Computed values

- ordered Ta0.5Nb0.5V5 in C2/m, #12: r2SCAN Nb–neighbour distance averaged over the 8 closest atoms 2.641 angstrom, Ta–neighbour distance averaged over the 8 closest atoms 2.660 angstrom
- Ti2NbCo6Ga3 in Immm, #71: r2SCAN Nb–neighbour distance averaged over the 8 closest atoms 2.538 angstrom
- TaNb2V2 in Cm, #8: r2SCAN Nb–neighbour distance averaged over the 8 closest atoms 2.783 angstrom, V–neighbour distance averaged over the 8 closest atoms 2.723 angstrom
- Hf6Nb2CrIn3 in Cmmm, #65: r2SCAN Nb–neighbour distance averaged over the 8 closest atoms 2.903 angstrom
- TaNbV3 in Cm: r2SCAN Nb–neighbour distance averaged over the 8 closest atoms 2.752 angstrom, V–neighbour distance averaged over the 8 closest atoms 2.677 angstrom